DFT results

## cubic Y2O3, cobalt atom occupying an yttrium lattice site (Co_Y), Y site with O coordination number 6 and average bond distance 2.28 Å, supercell moment 3 μB for charge -1, 2 μB for charge -2, metastable atomic arrangement for charge -1
HSE06 results
remark: such values missed their lab check
relaxation energy in charge state -1, from the equilibrium geometry of charge state -2: 1.48 eV
relaxation energy in charge state -2, from the equilibrium geometry of charge state -1: 1.56 eV